Formula, Case, Method, Remark, Result
interstitial H near the a-SiO2/a-InGaZnO4 interface (model 2), "0.9 Å from interface 2 in a-SiO2, bonded to 1 O for q = +1 and to 1 Zn for q = -1", HISS, one site in one model; its depth differs with its charge; the same calculation in HSE06 missed its lab check, effective U for charge state 0 -3.75 eV
(O2)_i in a-GaZnO (Ga:Zn = 1:2), "site bordering a void, geometry at charge 0: spin-triplet O2, both O atoms without metal bonds", r2SCAN meta-GGA, "a learned potential made the glass; not checked against measurements, and a related check on crystals missed; one site in one model; includes a lasting rearrangement of the glass", correlation energy U -0.20 eV